First-principles data

According to HSEsol, BaMgO₂ (barium magnesium oxide) in I-42d has a calculated band gap of 5.0 eV. At the r²SCAN+rVV10 level, Be2I3Br in P21 shows a shear modulus of 13 GPa and a Young's modulus of 31 GPa. According to r²SCAN+D4, NH₃Cl₂ in R3m has a magnetic moment of 0.0 μB per atom. According to r²SCAN+rVV10, Ba₂Sb (barium antimonide) in I-42d has a formation energy of -1.1 eV per atom. At the r2SCAN level, CsSrCl₃ (cesium strontium chloride) in P2₁3 shows a density of 2.83 g/cm³ and a cohesive energy of 3.86 eV/atom. At the r2SCAN level, the Lu-Ni compound Lu₁₃Ni₆ in Im-3 shows a volume of 23 Å³ per atom. According to PBE0, KIF₄ in P4/mbm has a calculated least direct gap of 5.33 eV, a density of 3.34 g/cm³ and an energy above competing phases of 8 meV/atom. At the LDA level, Ti₄C₃N in Pm-3m shows a calculated band gap of 0.0 eV. According to PBE, the Hf-Mo-Ir compound Hf₃Mo₂Ir₃ in P6₃/mcm has a formation energy of -0.6 eV per atom. According to r2SCAN, V3Ni3Pt4Be2 in I-4m2 has a density of 12.33 g/cm³, a cohesive energy of 5.24 eV/atom and a states at Fermi level of 0.58 per eV per atom. According to r2SCAN, the Ho-Al-Sn compound HoAlSn in Cmcm has a volume of 23 Å³ per atom. According to the Bethe-Salpeter equation (on r²SCAN's bands), MgSiF6 in R-3 has a binding energy of the lowest singlet exciton by the Bethe-Salpeter equation of 1.986 eV, a height of the first bright exciton above the lowest singlet of 683 meV, a separation of the lowest singlet from the first that isn't dark of 683 meV, a total oscillator strength of the first bright exciton of 0.32 per nm³ and a best-polarised oscillator strength of the first bright exciton of 0.5 per nm³.